First-principles data

Crystal & Symmetry & Functional & Result \\
\hline
monoclinic Ta3Nb4W4 & C2/m, No. 12 & DFT-r2SCAN & mean atomic volume 17.1 Å³ per atom \\
rhombohedral Mg2AgAl3 & R-3m, No. 166 & DFT-r2SCAN & ΔH_f -0.05 eV per atom \\